Calculated properties

Crystal & Space group & System & Theory & Remark & Lowest principal value of the elastic dipole tensor for q = +2, EF = E_VBM (positive = expansive) [eV] & Median eigenvalue of Pij for q = +2 and EF = Ev (positive = lattice expansion) [eV] & P1 in the +2 charge state for EF = Ev (elastic dipole principal values ordered P1 ≥ P2 ≥ P3, positive for dilatation of the crystal) [eV] \\
\hline
monoclinic HfO2 & P21/c & Sn on Hf's site next to W on Hf's site, in its lowest form at each charge & r2SCAN meta-GGA & not checked against measurements & -11.4 & -5.2 & 2.6 \\